Calculated properties

wurtzite GaN (P63mc), As on N's site next to B on Ga's site, charge +4, C1 symmetry / r²SCAN (remark: further local modes may be missing) / average distance between the defect B atom and 2 neighboring N atoms 1.457 Å / total spin magnetic moment 0 μ_B
near-interfacial interstitial C in a stack of nitrided SiO₂ on the polar faces of 4H-SiC, 1.8 Å into the amorphous SiO2 from interface 1, the Si face, (0001), of 4H-SiC against nitrided SiO2, bonded to 1 C + 1 H at charge +2, bonded to 1 C + 2 Si at charge -2 / HISS (remark: one site in one model; the defect moves or rebonds away from this site; the same calculation in HSE06 missed its lab check) / effective correlation energy U (negative for negative-U behavior), charge state 0 2.94 eV
W interface diffusion at the Ru(0001) ∥ TiN(111) CSL interface (N termination), 16:13 supercell match, relative rotation 13.9°, with the strain (0.3% and 0.3%) applied to TiN / PBEsol (remark: the same calculation in r2SCAN missed its lab check; an idealized interface) / diffusion activation energy along [2-1-10], including any defect formation 4.01 eV / diffusion activation energy along [01-10], including any defect formation 4.01 eV / activation energy in the easiest direction minus the bulk value -1.55 eV / Qgb − Qv + E_seg (minimum over directions, E_seg < 0 for segregation) -2.63 eV
diamond-cubic Ge (Fd-3m, No. 227), Fe interstitial defect, at the measured lattice, charge +1, spin 3/2, about C3v symmetry, nucleus: Ge with 4 Ge at 2.44 to 2.49 Å and 1 Fe at 2.92 Å, 2.92 Å from the atom with the most spin, mean of 3 alike / PBEsol on HSE06 geometries (remark: the isotropic part lacks core polarization) / isotropic ⁷³Ge hyperfine constant -4.00 MHz / anisotropic ⁷³Ge hyperfine coupling constant b (A∥ = a + 2b) 0.24 MHz
α-cristobalite SiO₂(101) surface with 4.9 single silanol groups per nm², band of the O-H stretch of weakly hydrogen-bonded OH bonded to Si (the higher in wavenumber of 2 such; 2 modes per cell) at the reacting site before the step O-H* + SiMe3(OEt) → O-SiMe2(OEt)* + CH4, cell area 1.6 nm² / PBEsol / mean bond length ⟨r⟩ of the stretching bonds 0.979 Å
one H2 molecule on free-standing graphene with a trivacancy / RPBE-D3(0) on r2SCAN+rVV10 geometries (remark: r2SCAN+rVV10 missed its lab check on the few such cases measured; bonds of the sheet break open; one such state, which may not be the lowest) / E(dissociated, chemisorbed) − E(free gas + sheet) -2.64 eV
adsorbate-free Cu(111), one impact of a neutral 50 eV Ar atom, target at 0 K, bombarded at 55° to the normal, line of incidence 1.03 and 1.82 Å from two Cu atoms in the top surface plane, depth zero at the highest host atom, negative on the vacuum side / r2SCAN molecular dynamics (remark: one trajectory, not a mean) / instantaneous separation r between the projectile and its nearest neighbour at 100.5 fs 4.37 Å
rutile (TiO₂), substitutional Ir on the Ti site, total magnetization (μB): 2 for q = +3, 3 for q = +2 / DD-r2SCAN (remark: the spin is unsure; depends on the cell's size; the host also self-traps holes; such barriers missed their lab check, and real ones can be far lower) / ΔEb for hole capture, q = +2 (classical, from potential energy curves along the configuration coordinate) 0.01 eV / non-radiative hole-capture barrier by Marcus theory, starting from charge state +2 0.01 eV
hexagonal La₂O₃, substitutional Ge on the La site, total magnetization (μB): 0 for q = -1, 1 for q = -2 / HSE06 (remark: one charge is never the lowest (negative U)) / ΔQ (-1/-2) 7.74 amu^½ Å / maximum ionic displacement between the -1 and -2 charge states 0.84 Å
the gas-phase dissociative ionization e⁻ + PMe2(NiPr2) → PMe2⁺ + NiPr2 + 2 e⁻ / B2GP-PLYP-D3(BJ)//ωB97X-D3(BJ) (remark: not checked against measurements) / thermochemical onset at 0 K 10.81 eV
shorted FeCAP made of (001)-oriented Pca21 HfO₂ and Mo(110) electrodes, 8 cation planes thick, bcc Mo strained to fit the film, abrupt single-domain model, polarization counted from cubic fluorite, with 1/2 O removed for each outermost cation at its top interface, polarized away from the top interface, planes counted from the interface that the polarization points away from / r2SCAN+rVV10 (remark: not checked against measurements) / local density of states at the Fermi energy in cation plane 1 0.18 per eV per cation / local density of states at the Fermi energy in cation plane 2 0.0094 per eV per cation / local density of states at the Fermi energy in cation plane 3 0.00054 per eV per cation / local density of states at the Fermi energy in cation plane 4 3.7e-05 per eV per cation / local density of states at the Fermi energy in cation plane 5 4.8e-05 per eV per cation / local density of states at the Fermi energy in cation plane 6 0.00066 per eV per cation
Ga7AlAs8 (F-43m), Ta on Al's site, an ordered alloy / HSE06 / distance between Ta and its nearest neighbor As in the +2 charge state 2.47 Å / Ta displacement from the ideal lattice site, charge state +2 0.06 Å / distance between Ta and its nearest neighbor As in the 0 charge state 2.51 Å / Ta displacement from the ideal lattice site, charge state 0 0.00 Å